We ran DFT-r2SCAN on Hf2In (P63/mmc) and found that its DOS within ~0.4 eV of EF is 0.898 states/eV per atom and its frequency of the highest optical mode at Γ in the computed cell is 177.1 1/cm.
When SrInClBr2 (P21/m, no. 11) is calculated with evGW@r2SCAN, the computed band-gap energy is 5.3 eV.
We ran DFT-HSE06 on YRu2GeAs (I4mm, no. 107) and found that its formation energy is -0.9 eV/atom.
When BeZn3O4 (I-42m, no. 121) is calculated with AFQMC, the E_coh is 4.334 eV/atom.
When Sc2CF2 (R-3m, no. 166) (+1.5% (0001) biaxial strain) is calculated with r2SCAN+D3(BJ), the computed direct band gap is 1.769 eV.
When ordered PbSe0.8Te0.2 (R3m, no. 160) is calculated with DFT-PBEsol, the average volume per atom is 32 Å^3/atom.
When In2MnMgF6 (Fm-3m, no. 225) is calculated with DFT-PBEsol (remark: without LO-TO splitting), the ω_max(Γ) is 456 1/cm.
We ran DFT-PBEsol on ordered CdSe0.6Te0.4 (Imm2, no. 44) (remark: without LO-TO splitting) and found that its ω_max(Γ) is 190 1/cm.
We ran DFT-r2SCAN on Ca2Ir2AlSi (P4mm, no. 99) and found that its formation energy is -0.8 eV/atom.
We ran MACE-MPA-0 (machine-learned potential) on Pt2CuLi (Pmmm, no. 47) and found that its formation energy is -0.3 eV/atom.
We ran DFT-PBEsol on MgHg3S2Te2 (R3m, no. 160) and found that its G_VRH is 12.75 GPa, its Young's modulus E in the Hill approximation is 35.03 GPa, its elastic modulus C11 is 67.73 GPa, its elastic modulus C12 is 36.47 GPa, its elastic modulus C13 is 32.49 GPa and its elastic modulus C33 is 76.51 GPa.
When NbWMo2 (P4/mmm, no. 123) is calculated with DFT-r2SCAN, the B0 is 261 GPa.
When MnCuGa (P63/mmc, no. 194) (+2.4% (11-20) biaxial strain, out-of-plane dimension fixed) is calculated with HSEsol, the total magnetic moment per atom is 1.3 μB per atom.
We ran DFT-HSE06 on chalcopyrite CuBSe2 (I-42d, no. 122) (-1.5% strain applied along the [001] axis) and found that its computed band-gap energy is 2.3 eV.
When AgZnPO4 (I-4, no. 82) is calculated with revM06, the computed band-gap energy is 5.8 eV.
We ran PET-OMat-S (machine-learned potential) on Ca3ZnAl3Ge2 (P-62m, no. 189) and found that its G_VRH is 40.48 GPa, its Young's modulus E in the Hill approximation is 97.33 GPa, its elastic modulus C11 is 99.30 GPa, its elastic modulus C12 is 34.05 GPa, its elastic modulus C13 is 27.93 GPa and its elastic modulus C33 is 111.9 GPa.
When Pt2AgAu (P2/m, no. 10) (+2% (001) biaxial strain, out-of-plane dimension fixed) is calculated with DFT-HSE06, the computed band-gap energy is 0.0 eV.
When BaPtTlSn2 (Imm2, no. 44) is calculated with MACE-MPA-0 (machine-learned potential), the G_VRH is 17.62 GPa, the Young's modulus E in the Hill approximation is 46.98 GPa, the polycrystalline Poisson's ratio ν (Hill average) is 0.333, the polycrystalline longitudinal elastic wave velocity vl is 2.798 km s⁻¹, the transverse wave speed cT in a polycrystalline solid is 1.399 km s⁻¹ and the Debye temperature from elastic constants is 152.8 K.
When Nb3W2Mo4 (P-3m1, no. 164) is calculated with DFT-PBEsol (remark: without LO-TO splitting), the ω_max(Γ) is 258 1/cm.
When ordered Ga0.2Al0.8Sb (R3m, no. 160) is calculated with PET-OMAD-S+D3(BJ) (machine-learned potential), the B0 is 56 GPa.
We ran DFT-PBEsol on CGe13 (I-4m2, no. 119) and found that its DOS within ~0.4 eV of EF is 0.107 states/eV per atom, its G_VRH is 47.22 GPa, its Young's modulus E in the Hill approximation is 116.9 GPa, its elastic modulus C11 is 137.4 GPa, its elastic modulus C12 is 36.75 GPa and its elastic modulus C13 is 50.14 GPa.
When YScIn2N4 (I4/mmm, no. 139) is calculated with DFT-PBEsol (remark: without LO-TO splitting), the ω_max(Γ) is 482 1/cm.
We ran r2SCAN+SOC on FeMn4 (I4/m, no. 87) (under 12 GPa pressure) and found that its DOS within ~0.4 eV of EF is 0.860 states/eV per atom, its largest local spin magnetic moment μ_spin is 2.193 μ_B and its highest atom-resolved orbital moment mL in absolute value is 0.030 μ_B.
We ran GW (G0W0 from HSE06) on CuNO3 (R-3c, no. 167) and found that its computed band-gap energy is 2.6 eV.